Computed values

GGA-PBEsol predicts that MgCd$_{3}$Zn$_{2}$Se$_{6}$ in P3m1 has a bulk modulus of 54 GPa.
DFT-LDA predicts that AgGaSO in Pc (P1 order with 50% unlike pairs) has a V/N of 16 Å^3/atom.
PET-OMat-S (machine-learned potential) predicts that Ru$_{6}$Cd$_{5}$P in Immm has a bulk modulus of 130 GPa.
HSE predicts that silver tetrathioarsenate in Pmn2$_{1}$ (+6.75% shear strain between [100] and [010]) has an electron effective mass m* of 0.21 m_0.
r²SCAN predicts that silicon dioxide in P6$_{3}$22 (-2.4% uniaxial strain along [0001]) has a direction-averaged hole mass m$_{h}$ (harmonic mean) of 1.631 m_0, an E$_{strain}$ of 6.672 meV/atom and a uniaxial stress (+ tensile, − compressive) of -5.491 GPa.
PET-MAD-S 1.6 (machine-learned potential) gives Nb$_{3}$CrC$_{3}$ in R3m (+0.75% biaxial strain in the (0001) plane) an E$_{strain}$ of 1.664 meV/atom and a mean in-plane normal stress in the tension-positive convention of 3.044 GPa.
rVV10 predicts that silicon(II) sulfide in Cmc2$_{1}$ (+2.25% uniaxial strain along [100]) has a V/N of 23 Å^3/atom.
rVV10 gives C$_{5}$H$_{10}$N$_{10}$S$_{2}$ in P-1 a frequency of the lowest Γ-point optical mode (negative values denote imaginary frequencies) of 29.85 cm⁻¹.
r²SCAN gives ordered Sn$_{0.5625}$Si$_{0.4375}$ in P3m1 (at 2 GPa) a change in cell volume of -3.255 %.
GGA-PBEsol predicts that Zr$_{3}$Pd$_{5}$ in P4/mmm (+0.75% uniaxial strain along [110]) has a mean density of states in a window of roughly ±0.2 eV centred on E$_{F}$ of 0.539 states/eV per atom, an E$_{strain}$ of 0.645 meV/atom and a uniaxial stress (+ tensile, − compressive) of 1.649 GPa.
HSE predicts that ordered Zn$_{0.75}$Cd$_{0.25}$SiAs$_{1.5}$Sb$_{0.5}$ in P1 has a calculated E$_{g}$ of 1.3 eV.
MS-PBEl predicts that PtCo2PdNi4 in Pmmm (-0.5% uniaxial strain along [100]) (remark: doubtful: the cells may be in different spin or electronic states, so their differences needn't come from the stated change) has a mean density of states in a window of roughly ±0.2 eV centred on E$_{F}$ of 0.849 states/eV per atom, a spin polarisation in the vicinity of the Fermi level of -66.00 % and a maximum local spin moment of 2.058 μ_B.
AM05 gives Cd$_{6}$S$_{2}$SeTe$_{3}$ in Cm (-1% biaxial strain in the (001) plane) an electron effective mass m* of 0.07 m_0.
WC gives K2MoOCl5 in I4mm (-3% uniaxial strain along [100], other dimensions held) a magnetization M of 0.1 μB per atom.
r²SCAN gives Pt$_{3}$Ni$_{4}$Sn in C2/m a Ni-site bond length averaged over the 12 nearest neighbours of 2.670 Å.
DFT-LDA predicts that VMn$_{2}$Si in P4/mmm (remark: doubtful: it includes the strain energy of another functional's geometry) has a ΔE$_{f}$ of -0.5 eV per atom.